rev-vdW-DF2 gives CH2CCCHCHC adsorbed on the Rh (211) facet a shortest C–Rh bond length between adsorbate and surface of 1.94 Å and a r_max(C–C), adsorbate-internal bonds of 1.45 Å.